r2SCAN-D4//ωB97X-D3(BJ) predicts that gaseous Ni(MeCp)(allyl) (name: (allyl)(methylcyclopentadienyl)nickel) (remark: not checked against measurements; the double hybrid and the other functionals disagree) has a first vertical ionization energy of 6.69 eV and a vertical detachment energy of the anion of 0.84 eV.
PBE0-D3(BJ)//ωB97X-D3(BJ) gives gaseous SiHFI (name: fluoroiodosilyl radical) (remark: not checked against measurements) a first vertical ionization energy of 8.79 eV, an EA (vertical) of 1.43 eV, an adiabatic electron affinity (EA_a) of 2.26 eV and a vertical detachment energy of the anion of 2.84 eV.
ωB97M-V//ωB97X-D3(BJ) predicts that gaseous Sn(NH2)4 (name: tetraamidotin) (remark: not checked against measurements) has a first vertical ionization energy of 9.23 eV, an adiabatic ionization energy of 8.42 eV, an adiabatic electron affinity (EA_a) of 0.02 eV and a vertical detachment energy of the anion of 1.44 eV.
r2SCAN-D4//ωB97X-D3(BJ) gives gaseous Hf(NMe2)3 (name: tris(dimethylamido)hafnium) (remark: not checked against measurements) a first vertical ionization energy of 5.45 eV and an adiabatic ionization energy of 5.25 eV.
r2SCAN-D4//ωB97X-D3(BJ) gives gaseous TeI4 (name: tellurium tetraiodide) (remark: not checked against measurements) a first vertical ionization energy of 8.31 eV, an adiabatic ionization energy (rearranged cation) of 7.96 eV and an adiabatic electron affinity (EA_a) of 3.78 eV.
CCSD(T)//ωB97X-D3(BJ) predicts that gaseous SiH3Cl (name: chlorosilane) has a first vertical ionization energy of 11.76 eV and an adiabatic ionization energy of 11.32 eV.
r2SCAN-D4//ωB97X-D3(BJ) predicts that gaseous AlMe2(CH2SiMe3) (name: dimethyl(trimethylsilylmethyl)aluminium) (remark: this method's mean absolute error is over its lab check's limit) has a first vertical ionization energy of 8.56 eV.
CCSD(T)//ωB97X-D3(BJ) gives gaseous PCl2 (name: phosphorus dichloride) (remark: not checked against measurements) a first vertical ionization energy of 8.75 eV, an adiabatic ionization energy of 8.59 eV, an EA (vertical) of 1.38 eV, an adiabatic electron affinity (EA_a) of 1.63 eV and a vertical detachment energy of the anion of 1.81 eV.
r2SCAN-D4//ωB97X-D3(BJ) gives gaseous Te(tBu) (name: (tert-butyl)tellurium) (remark: not checked against measurements) a first vertical ionization energy of 7.94 eV, an adiabatic ionization energy of 7.88 eV, an EA (vertical) of 1.69 eV, an adiabatic electron affinity (EA_a) of 1.76 eV and a vertical detachment energy of the anion of 1.77 eV.
PBE0-D3(BJ)//ωB97X-D3(BJ) predicts that gaseous RuH(CO)2 (name: dicarbonylhydridoruthenium) (remark: not checked against measurements) has a first vertical ionization energy of 8.23 eV, an adiabatic ionization energy of 7.43 eV, an EA (vertical) of 1.10 eV, an adiabatic electron affinity (EA_a) of 1.67 eV and a vertical detachment energy of the anion of 2.09 eV.
ωB97M-V//ωB97X-D3(BJ) predicts that gaseous GaFBr2 (name: dibromofluorogallium) has a first vertical ionization energy of 11.29 eV.
r2SCAN-D4//ωB97X-D3(BJ) gives gaseous (CH2SiH3)2 (name: 1,4-disilabutane) (remark: this method's mean absolute error is over its lab check's limit) a first vertical ionization energy of 9.75 eV.